Computed values

SrCaSnO4 [Cmcm] by mBJ → calculated band gap Eg 4.6 eV
orthorhombic selenium dioxide [Pmc2_1, no. 26] by evGW@r2SCAN → median energy of optical excitations 10.18 eV
GeSi6C6Sn [Cm], neutral C-on-Si antisite (site 1 of 6), 28-atom cell by DFT-r2SCAN → density of states within about 0.4 eV of the Fermi energy 0.078 states/eV per atom
Ru5Pt4 [I4/mmm], (100) surface, 8.1 Å film by DFT-r2SCAN → average nearest-neighbor distance 2.574 angstrom, slab thickness between the outermost nuclei 6.724 angstrom, smallest interatomic separation 2.488 angstrom